Calculated properties

r2SCAN+rVV10 run on Cs6I3Br2F [C2/m] finished: mean Bader charge (Cs) = 0.83 e, mean Bader charge (I) = -0.80 e, mean Bader charge (Br) = -0.83 e, mean Bader charge (F) = -0.90 e
r2SCAN+rVV10 run on tetragonal InTe [I4/mcm] finished: mean Bader charge (In) = 0.67 e, mean Bader charge (Te) = -0.67 e
r²SCAN run on Zr2RuPd intermetallic [P4/mmm] finished: mean Bader charge (Zr) = 1.53 e, mean Bader charge (Ru) = -1.63 e, mean Bader charge (Pd) = -1.43 e
r²SCAN run on Y3Pt7Ge2 (yttrium platinum germanide) [Cmmm] finished: mean Bader charge (Y) = 1.87 e, mean Bader charge (Pt) = -0.91 e, mean Bader charge (Ge) = 0.38 e